ScZr3Si4 (Imm2, no. 44) ((001) plane strained biaxially by +3%) was studied in rVV10, where its near-Fermi-level density of states (DOS, window half-width ≈ 0.2 eV) equals 0.501 states/eV per atom. Nb3Zn (Pmm2, no. 25) was studied in PBEsol, where its near-Fermi-level density of states (DOS, window half-width ≈ 0.2 eV) equals 0.949 states/eV per atom.